With HSE06+BSE, we obtain for Mg$_{2}$SnO$_{4}$ [C2/m] a median energy of optical transitions of 8.743 eV.

Calculations on FeSbO$_{4}$ [I4$_{1}$md] (+2.4% equibiaxial strain in (001), other strain components zero) with HSE06 yield an average nearest-neighbour interatomic distance of 1.981 Å, a minimum distance from Fe to its nearest neighbors of 1.992 Å and a longest center-to-vertex distance in the Fe coordination polyhedron of 2.094 Å.

With PBEsol, we obtain for D03 Fe$_{3}$Ge a ΔH$_{f}$ of -0.17 eV/atom.

With PBEsol, we obtain for Rb3NbTe4 [I-43m] a ΔH$_{f}$ of -0.72 eV/atom.

With PBEsol, we obtain for ordered In$_{0.6}$Al$_{0.4}$Sb [C2/m] a ΔH$_{f}$ of 0.01 eV/atom.

Calculations on PtCo$_{3}$Ni [R3m] (uniaxially strained by +0.75% along [010]) with PBEsol yield a length of lattice vector c of 30.47 Å, a mass density of 12.23 g/cm3, an average nearest-neighbour interatomic distance of 2.458 Å, a minimum distance from Ni to its nearest neighbors of 2.433 Å, a longest center-to-vertex distance in the Ni coordination polyhedron of 2.648 Å and an average lateral strain of -0.209 %.

Calculations on anti-CdI2-type Ti$_{2}$O (uniaxially strained by -3% along [1-100]) with CHGNet 0.3.0 (machine-learned potential) yield a V/N of 12.5 Å³/atom.

With TM, we obtain for Tl$_{2}$SeCl$_{4}$Br$_{2}$ [I4/mmm] (biaxially strained by -3% in the (001) plane) a conduction-band effective mass of 0.55 m_e.